Task: estimate the the study of a defect in DD-RSH-CAM (with r2SCAN's lattice and size correction) result for a Fe_i center in Zn5Al2S8 in I-4m2.
Answer: defect's donor level by DD-RSH-CAM, below the conduction-band bottom 0.20 eV and defect's deepest level by DD-RSH-CAM, from the nearer band edge 0.83 eV